First-principles data

| Crystal | System | Theory | Remark | Mean Bader charge on the bonded Si neighbors before the kick [e] |
|---|---|---|---|---|
| H-passivated Si(111) (one H per top-layer Si) after substitution of Br for H at 2.6 nm⁻² | recoil ejection of Br from the surface, T = 0 K, cell area A = 1.15 nm², outward recoil ⊥ surface, outermost Br bound to 1 surface Si | DFT-r2SCAN | Bader's method divides the host's own bonds unreliably | 0.45 |